Calculated properties

| Formula | Space group | Functional | Bulk modulus B_0 [GPa] |
|---|---|---|---|
| HfRuAl2 | F-43m | PET-MAD-S 1.6 (machine-learned potential) | 159 |